Calculated properties

(11-20)-oriented RbLi2YCl6 surface in R-3, 6.5 Å film; r2SCAN+rVV10; electron affinity: 2.2 eV